First-principles data

Q: What does r2SCAN give for a sheet of monoclinic SrPb2O2Cl2 [C2/m] (1 layer) (remark: doubtful)?
A: The hole mass (harmonic mean over directions) is 5.796 m_e.

Task: estimate the rVV10 result for a sheet of monoclinic Ga4Se3S [C2/m] (2 layers).
Answer: hole mass (harmonic mean over directions) 1.920 m_e

Task: estimate the HSE06 result for monoclinic PbMgAsO4F [C2/c].
Answer: hole mass (harmonic mean over directions) 1.867 m_e

Q: What does rVV10 give for a sheet of orthorhombic LaAt3 [Cmcm] (2 layers)?
A: The hole mass (harmonic mean over directions) is 0.349 m_e.